First-principles data

According to GGA-PBE, HgKRbO₂ [No. 107] (under uniaxial strain of -1.2% in the [001] direction) has a static permittivity of 7.8.
According to RPBE, Ni₄Pt₃PdSi₈ [No. 6] (external pressure of 5 GPa) has a density of states within about 0.4 eV of the Fermi level of 0.274 states/eV per atom.